Within r2SCAN meta-GGA, NaCaGeO$_3$(OH) (space group P2$_1$) is found to have a formation energy of -2.2 eV atom⁻¹.

Sr$_2$Pd$_2$In$_3$ (space group C2/m) was studied in r2SCAN meta-GGA, where its formation energy equals -0.7 eV atom⁻¹.

Within r2SCAN+U, the rubidium uranium chloride Rb3UCl7 (space group Cm) is found to have a formation energy of -2.2 eV atom⁻¹.

AgCoF$_4$ (space group Cmmm) was studied in r2SCAN+U, where its formation energy equals -1.8 eV atom⁻¹.

NaAlSeS (space group I212121) was studied in r2SCAN meta-GGA, where its formation energy equals -1.3 eV atom⁻¹.

Within r2SCAN+U, Rb2Np3RuO12 (space group P-1) is found to have a formation energy of -2.5 eV atom⁻¹.

NiGe64 (space group R-3m) was studied in r2SCAN meta-GGA, where its formation energy equals 0.0 eV atom⁻¹.

Within r2SCAN meta-GGA, K$_3$Al(PO$_4$)$_2$ (space group C2/m) is found to have a formation energy of -2.6 eV atom⁻¹.

Within r2SCAN+rVV10, K$_2$Hg$_2$Br$_5$ (space group C2/m) is found to have a formation energy of -1.1 eV atom⁻¹.

CsAc$_2$PtO$_5$ (space group P4/mbm) was studied in r2SCAN meta-GGA, where its formation energy equals -2.5 eV atom⁻¹.

TiNb$_4$Zn (space group P4/mmm) was studied in r2SCAN meta-GGA, where its formation energy equals 0.0 eV atom⁻¹.

Within r2SCAN meta-GGA, InNbS2 (space group P63/mmc) is found to have a formation energy of -1.0 eV atom⁻¹.

Co$_2$Pd$_9$Pt (space group P4/mmm) was studied in r2SCAN meta-GGA, where its formation energy equals 0.0 eV atom⁻¹.

Within r2SCAN meta-GGA, Hf$_6$RuTe$_2$ (space group P$\bar{6}$2m) is found to have a formation energy of -0.5 eV atom⁻¹.

Within r2SCAN meta-GGA, La$_2$Pt$_3$AgGa$_4$ (space group P$\bar{4}$m2) is found to have a formation energy of -0.9 eV atom⁻¹.

Within r2SCAN meta-GGA, Ca2Pd2Al (space group C2/c) is found to have a formation energy of -0.8 eV atom⁻¹.

Within r2SCAN meta-GGA, Pd$_2$InGa$_2$ (space group P$\bar{3}$m1) is found to have a formation energy of -0.5 eV atom⁻¹.

Within r2SCAN meta-GGA, In$_5$Sn$_3$ (space group P4/mmm) is found to have a formation energy of 0.1 eV atom⁻¹.

Na3Ca2TeO6 (space group C2/m) was studied in r2SCAN meta-GGA, where its formation energy equals -2.1 eV atom⁻¹.

Within r2SCAN+U, Cu$_2$Mn$_2$O$_7$ (space group Fdd2) is found to have a formation energy of -1.1 eV atom⁻¹.

Within r2SCAN meta-GGA, Na2Cu2HfSe4 (space group C2/m) is found to have a formation energy of -1.1 eV atom⁻¹.

Within r2SCAN+U+rVV10, Tl$_3$VCl$_6$ (space group P2$_1$/c) is found to have a formation energy of -1.3 eV atom⁻¹.

RbIn$_2$TiBr$_6$ (space group P$\bar{1}$) was studied in r2SCAN+U+rVV10, where its formation energy equals -1.2 eV atom⁻¹.

Within r2SCAN+rVV10, CsYCoS$_3$ (space group Cmcm) is found to have a formation energy of -1.6 eV atom⁻¹.

Na$_2$LiSrBr$_5$ (space group Cmc2$_1$) was studied in r2SCAN+rVV10, where its formation energy equals -1.9 eV atom⁻¹.

Cs2PbNpS4 (space group P2/m) was studied in r2SCAN+rVV10, where its formation energy equals -1.5 eV atom⁻¹.

Within r2SCAN meta-GGA, YMgRhPt (space group F-43m) is found to have a formation energy of -0.9 eV atom⁻¹.

CsCuCl$_3$ (space group C2/c) was studied in r2SCAN+U+rVV10, where its formation energy equals -1.4 eV atom⁻¹.

KRaYB$_6$O$_{12}$ (space group R3) was studied in r2SCAN meta-GGA, where its formation energy equals -2.9 eV atom⁻¹.

TaPdAu$_2$ (space group P2$_1$/m) was studied in r2SCAN meta-GGA, where its formation energy equals -0.2 eV atom⁻¹.

NbPtB (space group Cmcm) was studied in r2SCAN meta-GGA, where its formation energy equals -0.8 eV atom⁻¹.

C6H6Br2 (space group P3221) was studied in r2SCAN+rVV10, where its formation energy equals 0.0 eV atom⁻¹.